Calculated properties

MgZn2Se3 (P3m1) by SevenNet-l3i5 (machine-learned potential) -> E_form -0.88 eV per atom
TaHf2C3 (Immm) by PET-OMat-S (machine-learned potential) -> E_form -0.93 eV per atom
Ti₇NiSi₈ (Pm, no. 6) by DFT-PBEsol -> E_form -0.72 eV per atom
NaLaTi₂Se₆ (P4/mmm, no. 123) by DFT-PBEsol -> E_form -1.16 eV per atom
GeHf₅N₈ (I-4, no. 82) by DFT-PBE -> E_form -1.13 eV per atom
Ru3Co (Imm2) by WC -> E_form 0.09 eV per atom
CdZnTe₂ (P3m1, no. 156) by DFT (LDA) -> E_form -0.38 eV per atom
Ge3Sn2C3 (P3m1) by PET-OMat-S (machine-learned potential) -> E_form 0.40 eV per atom
GeSi₂ (P3m1, no. 156) by PET-OMAD-S (machine-learned potential) -> E_form 0.01 eV per atom
Ni₂AgSn₂ (P3m1, no. 156) by SevenNet-l3i5 (machine-learned potential) -> E_form -0.15 eV per atom
ZrWMo₂N₄ (P-3m1, no. 164) by DFT-PBEsol (remark: doubtful: it includes the strain energy of another functional's geometry) -> E_form -0.76 eV per atom
Al₄Te₂SeS (P3m1, no. 156) by r2SCAN+D3(BJ) (remark: doubtful: it includes the strain energy of another functional's geometry) -> E_form -0.62 eV per atom
Ca₄PdO₆ (R-3c, no. 167) by DFT-PBE -> E_form -2.32 eV per atom
Zr₂SSe₃ (C2, no. 5) by DFT-PBE -> E_form -1.12 eV per atom
MgHfO₃ (R32, no. 155) by DFT-PBEsol -> E_form -3.27 eV per atom
LiCu₃Mn₂F₁₂ (Cmmm, no. 65) by PBE+U -> E_form -2.37 eV per atom
LiBiCl₆ (R-3, no. 148) by PET-MAD-S 1.6 (machine-learned potential) -> E_form -0.99 eV per atom
ilmenite-type MgSnO3 (R-3) by DFT-PBEsol (remark: doubtful: it includes the strain energy of another functional's geometry) -> E_form -1.94 eV per atom
GeSi₃O₈ (P321, no. 150), P321-type order, 50% pairs of dissimilar atoms by WC (remark: doubtful: it includes the strain energy of another functional's geometry) -> E_form -2.35 eV per atom
In2Ga3Al3N8 (Pm) by DFT (LDA) (remark: doubtful: it includes the strain energy of another functional's geometry) -> E_form -0.94 eV per atom
Sn2Si4CGe5 (P3m1) by DFT (LDA) (remark: doubtful: it includes the strain energy of another functional's geometry) -> E_form 0.34 eV per atom
PtCo₂Si₆ (Immm, no. 71) by DFT-PBEsol -> E_form -0.57 eV per atom
Sr2VPtO6 (P4/mmm) by DFT-PBE -> E_form -2.07 eV per atom
Rh2Cu (I4/mcm) by DFT (LDA) (remark: doubtful: it includes the strain energy of another functional's geometry) -> E_form 0.36 eV per atom